Calculations on Ti6Fe2Co3Ir (I4mm) (-3% biaxial strain in the (110) plane) with GGA-PBEsol yield a strain normal to the (110) plane of 3.769 %.